Computed values

formula	case	theory	remark	result
amorphous In-Ga-Zn-O (In:Ga:Zn = 2:1:2)	H atom (neighbours Ga at 1.68 Å (which has 4 O), Zn at 1.88 Å (3 O), In at 2.42 Å (5 O); nearest O at 2.77 and 2.79 Å) at an O vacancy holding one H (charge -1; as H on metal; the missing O was bonded to 1 In, 1 Ga and 1 Zn; nearest metals Ga at 1.9 Å, Zn at 1.9 Å, In at 2.2 Å, In at 3.5 Å and Ga at 3.5 Å)	LAK on r²SCAN geometries	such values missed their lab check, which had only other elements; a learned potential made the glass; it may ionize in a larger cell; metals trap two of the electrons, and in HSE06 such forms are almost never as stable as charge +1	²H NMR quadrupolar coupling parameter C_Q 0.058 MHz; asymmetry ηQ of the quadrupole coupling tensor 0.46
gas-phase dissociative ionization e⁻ + TeCl(OiPr) → Te(OiPr)⁺ + Cl + 2 e⁻	-	CCSD(T)//ωB97X-D3(BJ)	not checked against measurements	0 K thermochemical limit for the reaction 10.77 eV